When tetragonal Ba2CrZrO6 [I4/mmm] is calculated with r2SCAN+U, the ab-plane hole mass is 4.4 m0 and the hole effective mass along the c axis is 2.2 m0.

When tetragonal NbMoAl6 [P4/mmm] is calculated with DFT (r2SCAN), the interband contribution to ε_2 at 3 eV is 29 and the interband contribution to ε_2 at 5 eV is 16.